Simulation summary

1. SnCdCu<sub>4</sub>S<sub>6</sub> (P2/m): GGA-PBEsol density of states within about 0.4 eV of the Fermi level 0.437 states/eV per atom, shear modulus (Hill average) 35.16 GPa, Young's modulus (Hill average) 93.42 GPa, Poisson's ratio (Hill average) 0.329, longitudinal speed of sound in a polycrystal 4.931 km/s, transverse speed of sound in a polycrystal 2.491 km/s